Q: What does PW6B95-D3(BJ)//ωB97X-D3(BJ) give for the reaction of B(CH3)3 with HBr to form BBr(CH3)2 and CH4 in the gas phase (remark: the same calculation in ωB97M-V missed its lab check on activation energies)?
A: The enthalpy of activation at 298 K (singlet pathway, from separated reactants) is 62.6 kJ mol⁻¹.

Task: estimate the HSE06 on r2SCAN+rVV10 geometries result for monoclinic Hf0.5Zr0.5O2, space group P21/c, doped with scandium (12.5% of cation sites) and containing 3.12% compensating oxygen vacancies (epitaxially strained to the (001) plane of the polar phase at +2% biaxial strain, in its own lowest-energy orientation, single Hf14Zr14Sc4O62 SQS) (remark: not checked against measurements).
Answer: highest occupied state relative to that of the polar Pca2_1 film (anion alignment) 0.14 eV and ΔE_CBM vs polar Pca21 film (anion alignment) -0.06 eV

Q: What does r2SCAN+rVV10 on r2SCAN geometries give for one impact of a neutral 50 eV Ar atom on fluorinated monoclinic HfO2(-111), with 18.3 F per nm² (incident at 75° from the normal, on a line that passes 0.66 Å from F 1.8 Å above the top and 1.29 Å from F 1.0 Å above the top, slab at 0 K, at the moment of the greatest force on the projectile) (remark: not checked against measurements; one trajectory, not a mean)?
A: The potential energy relative to the slab at rest and the projectile at infinity is 10.78 eV.

Q: What does PBEsol ΔSCF on r2SCAN+rVV10 geometries give for a C atom (bonded to 3 H and O; C-O 1.44 Å) of intact adsorbed SiPh(OMe)3 on amorphous Al2O3 with 7.2 OH per nm² (coverage 0.45 per nm²) (remark: its lab check passed, but had no case like this; one small patch, and a learned potential made the glass; the surface is metastable, as it has a lower form)?
A: The C 1s binding energy (referenced to the vacuum level of the adsorbate-free surface, calibrated to one measured line) is 291.88 eV.

Q: What does LAK on r2SCAN geometries give for an O atom (bonded to 1 Ga and 3 Zn; 2.49 Å from the defect) at an O vacancy holding one H (charge -1; as H on metal; the missing O was bonded to 2 Ga and 2 Zn; nearest metals Ga at 1.1 Å, Ga at 1.7 Å, Zn at 2.3 Å, Zn at 2.4 Å and Zn at 3.5 Å) in amorphous Ga-Zn oxide (Ga:Zn = 1:1) (remark: such values missed their lab check; a learned potential made the glass; metals trap two of the electrons)?
A: The oxygen-17 quadrupolar coupling C_Q is -2.95 MHz.

Q: What does DD-r2SCAN give for O_i in wurtzite aluminum nitride (net spin moment: 1 μB for charge -1, 0 μB for charge -2, metastable defect configuration for charge -1) (remark: one charge is never the lowest (negative U); such values missed their lab check)?
A: The photon energy of vertical emission on electron capture at charge -1, if radiative is 2.01 eV, the vertical electron photoionization energy of the defect in charge state -2 is 4.81 eV, the vertical emission energy for radiative hole capture at charge state -2 is 1.84 eV and the vertical photoionisation energy for hole release from charge state -1 is 4.64 eV.

Task: estimate the LAK on r2SCAN geometries result for an O atom (bonded to 2 In and 2 Zn; 2.72 Å from the defect) at an O vacancy holding one H (charge -1; as H on metal; the missing O was bonded to 4 In; nearest metals In at 2.0 Å, In at 2.2 Å, In at 2.3 Å, In at 2.6 Å and Zn at 3.5 Å) in In-Zn-O in the amorphous phase (In:Zn at. ratio 2:1) (remark: such values missed their lab check; a learned potential made the glass; it may ionize in a larger cell; metals trap two of the electrons, and in HSE06 such forms are almost never as stable as charge +1).
Answer: oxygen-17 quadrupolar coupling C_Q 3.65 MHz

Task: estimate the HISS result for C_O + H near the interface of amorphous Al2O3 on amorphous InGaZnO4 (1.2 Å from interface 1 on the amorphous InGaZnO4 side) (remark: one site in one model; includes a wider rearrangement of the stack; the passivant doesn't stay bonded at the defect; its depth differs with its charge; not checked against measurements).
Answer: H binding energy with EF at the conduction band edge of a-InGaZnO4 (free-atom reference, positive = bound) 2.80 eV

Q: What does r2SCAN with HSE06 band edges give for F_i in inverse spinel zinc orthostannate (space group P4122) (remark: a lower state may be missing; the guest may have taken a host atom's site)?
A: The maximum stable charge state, q_max is 2 e.

Task: estimate the r2SCAN+rVV10 result for a parallel bilayer of GaS sliding from AbbA BccB to AbbA CaaC stacking (under a vertical pressure of 8 GPa, sites lettered from the bottom, anions in capitals) (remark: not checked against measurements).
Answer: shear DW energy (FK model) 1.630 eV/nm, tensile domain wall energy (Frenkel-Kontorova model) 2.635 eV/nm and FK-model width of a tensile domain boundary 3.20 nm

Q: What does HSE06-D3(BJ)//r2SCAN+rVV10 give for the reaction Si2H6(g) + Cl* → SiH3* + SiH3Cl(g) (exchange with a surface group; the two bonds swap partners) at a surface Ge atom on Cl-covered Ge(001)-2×1 (2.56 nm² cell) (remark: not checked against measurements)?
A: The E_ads of the unreacted molecule (negative = bound) is -0.30 eV, the reaction energy ΔE, separated reactants → separated products is -0.80 eV, the reaction energy to the adsorbed product state, referenced to the separated reactants, before desorption is -0.98 eV and the E_des of the gaseous product is 0.18 eV.

Q: What does PBE0-D3(BJ)//ωB97X-D3(BJ) give for the gas-phase dissociative ionization e⁻ + Si(NMe2)(OH) → Si(OH) + NMe2⁺ (rearranged) + 2 e⁻ (remark: not checked against measurements)?
A: The thermodynamic threshold energy at 0 K is 9.75 eV.

Q: What does harmonic transition-state theory on rev-vdW-DF2 give for ring opening of adsorbed cyclo[CCCHCCH(O)CH] to CHCCCHCCHO* on Ir(100) (remark: this method missed its lab check on barriers)?
A: The base-10 logarithm of the forward reaction rate constant in s⁻¹ at 200 °C is 6.9, the base-10 logarithm of the forward reaction rate constant in s⁻¹ at 300 °C is 8.1, the base-10 logarithm of the forward reaction rate constant in s⁻¹ at 400 °C is 9.0 and the log10 kr (s⁻¹) for the reverse reaction at 300 °C is -8.5.

Task: estimate the HSE06 result for the Sn_Si–Te_Si center in diamond cubic silicon (charge +1, spin 1/2, about C3v symmetry, nucleus: Si with 3 Si at 2.33 to 2.34 Å and 1 Te at 2.63 Å, with the most spin, mean of 3 alike) (remark: probably depends on the cell's size; the isotropic part lacks core polarization).
Answer: ²⁹Si a_iso -12.4 MHz and ²⁹Si dipolar hyperfine coupling T (A∥ = a_iso + 2T) -10.2 MHz

Q: What does PBEsol give for in-plane Zr diffusion at the Rh(111)/TiN(111) coincidence interface (Ti-terminated TiN) (16:13 coincidence cell, rotation angle 13.9°, TiN strained by -0.4% and -0.4%) (remark: the same calculation in r2SCAN missed its lab check; an idealized interface; metastable, as the host can rebuild around the defect)?
A: The relative stability of the Zr_Rh–V_Rh pair (energy above the most stable Zr state there) is 1.31 eV.

Task: estimate the harmonic transition-state theory on rev-vdW-DF2 result for the reaction Ni(tmeda)(C2H4)Cl* → Ni(tmeda)Cl* + C2H4* on Al-terminated Ni2Al3(10-11) (tmeda: tetramethylethylenediamine) (remark: this method missed its lab check on barriers; the saddle has no imaginary mode on a rigid slab).
Answer: base-10 logarithm of the forward reaction rate constant in s⁻¹ at 200 °C 12.5, base-10 logarithm of the forward reaction rate constant in s⁻¹ at 300 °C 12.5, base-10 logarithm of the forward reaction rate constant in s⁻¹ at 400 °C 12.5 and log₁₀(k_−1/s⁻¹), reverse step, per site with θ = 1 for each reacting adsorbate, T = 300 °C -4.4